Simulation summary

Task: estimate the PBE result for CsCl-type CoAl.
Answer: D(E) averaged from about 0.2 eV below to about 0.2 eV above EF 0.385 states/eV per atom and average band velocity magnitude at EF 3.398 10⁵ m/s

Task: estimate the r²SCAN+D3(BJ) result for Hf4N3 (space group I4/mmm).
Answer: D(E) averaged from about 0.2 eV below to about 0.2 eV above EF 0.417 states/eV per atom